CoNiSi4 (space group R-3m), -1.6% biaxial strain in the (11-20) plane
functional: GFN1-xTB (tight binding)
strain-induced change in total energy: 4.056 meV per atom
avg. in-plane stress (+ = tension): -2.962 GPa

antiperovskite CFe$_{3}$Ga, alternating spin-up and spin-down (111) planes
functional: PBE
max. atomic spin moment m$_{s}$: 1.730 μB